First-principles data

zinc-blende InSb (space group F-43m), interstitial F | DD-RSH-CAM | nearest-neighbour distance d_NN of F (neighbour: Sb), charge +1: 2.02 Å